{"compound": "step in which surface-bound Al(N(CH3)2)2 and CoCl2 react to leave Al(N(CH3)2)2Cl and CoCl bound to the (110) face of CoAl terminated by aluminum and cobalt", "method": "rev-vdW-DF2", "Co-Cl distance in the transition state (breaking bond) [Å]": 2.65, "Al-Cl distance in the transition state (forming bond) [Å]": 2.43, "magnitude of the transition state's imaginary frequency (rigid slab) [cm-1]": 21, "net Bader charge on the adsorbate in the transition state [e]": -1.00, "zero-point correction to the forward barrier [eV]": -0.02}